Calculated properties

Within hybrid DFT (HSE06), Ge<sub>5</sub>Si<sub>7</sub> (space group P3m1) is found to have a calculated widest gap near the Fermi level of 0.932 eV and a calculated gap between filled and empty levels of 0.932 eV.
In experiments on MgO (Fm-3m), the mean surface energy is 1.04 J/m² (powder, heat of solution). The (110) surface of MgO (space group Fm-3m) (11.9 Å film) was studied in DFT (LDA) (remark: doubtful: it includes the strain energy of another functional's geometry), where its surface energy equals 2.53 J/m².
GaSe(11-20) (space group P6<sub>3</sub>/mmc) (13.4 Å film) was studied in PW91, where its surface energy equals 0.30 J/m².
A neutral N vacancy (next to 6 Nb) in Nb<sub>3</sub>ZrC<sub>2</sub>N<sub>2</sub> (space group P3m1) (32-atom cell, from the pure elements) was studied in DFT (r2SCAN), where its defect formation energy equals 2.34 eV.
Sn2Ge4SeSTe4 (space group Pm, No. 6) was studied in PBE0 (remark: doubtful: it includes the strain energy of another functional's geometry), where its energy of mixing from SnGe2SeTe2 and SnGe2STe2 in the P3m1 structure equals 0.504 meV/atom.
Within PET-MAD-S 1.6 (machine-learned potential), Ga substituting for Ge in Li4Ag2ZnGe (space group R3m) (1 in 4) is found to have a substitution energy of 0.18 eV.
Within DFT (PBEsol), Na2TaNbO6 (space group R3) is found to have a calculated widest gap near the Fermi level of 2.690 eV and a calculated gap between filled and empty levels of 2.690 eV.
P incorporated on the B sublattice in AlB2-type TaB<sub>2</sub> (space group P6/mmm) (under +0.75% of biaxial strain in the (0001) plane, 6.25% P) was studied in DFT (PBE), where its lattice constant a equals 3.121 Å, its lattice constant c equals 3.392 Å, its mean distance from the doped site to its 3 nearest neighbours equals 1.914 Å and its change in volume per atom equals 2.649 %.
WVGe<sub>2</sub>Si<sub>2</sub>(010) (space group Cmmm) (4.0 Å film) was studied in WC, where its work function equals 4.43 eV.
Be6Te5S (space group Cm) was studied in DFT (PBEsol), where its static permittivity equals 8.6.
A neutral In vacancy (site 2 of 2) in InS (space group R3m) (28-atom cell) was studied in PBE+D3(BJ), where its mean outward shift of the defect site's first shell of neighbours equals -0.764 Å and its largest shift of a host atom equals 1.351 Å.
delafossite InCuO<sub>2</sub>(11-20) (8.3 Å film) was studied in DFT (PBEsol), where its ionization potential equals 4.62 eV.
AlSc<sub>6</sub>YN<sub>8</sub> (space group Fm-3m) was studied in DFT (PBE), where its volume equals 11.6 Å³ per atom.
hexagonal WN(11-20) (space group P-6m2) (10.0 Å film) was studied in DFT (PBE), where its surface energy equals 1.67 J/m².
Within DFT (PBE), NiCo<sub>2</sub>Si<sub>6</sub>(11-20) (space group P-3m1) (3.8 Å film) is found to have a surface energy of 1.50 J/m².
Experiment gives the (110) surface of InP (F-43m) a surface energy of 0.86 J/m² (single crystal, (110) face, indentation bend fracture). InP(110) (12.6 Å film) was studied in PET-OMat-S (machine-learned potential), where its surface energy equals 0.58 J/m².